First-principles data

Within r²SCAN, orthorhombic LaPdPtZn2 (Imm2) is found to have a R at λ = 450 nm of 46 %, a R at λ = 550 nm of 50 %, a R at λ = 633 nm of 55 % and a R at λ = 650 nm of 55 %.
Within r²SCAN, orthorhombic Nd3Ag4Sn4 (Immm) is found to have a R at λ = 450 nm of 51 %, a R at λ = 550 nm of 48 %, a R at λ = 633 nm of 47 % and a R at λ = 650 nm of 47 %.
Within r²SCAN, orthorhombic Mg8InAl2 (Imm2) is found to have a R at λ = 450 nm of 83 %, a R at λ = 550 nm of 82 %, a R at λ = 633 nm of 80 % and a R at λ = 650 nm of 80 %.
orthorhombic Pr3Zn11 (Immm) was studied in r²SCAN, where its R at λ = 450 nm equals 59 %, its R at λ = 550 nm equals 57 %, its R at λ = 633 nm equals 60 % and its R at λ = 650 nm equals 61 %.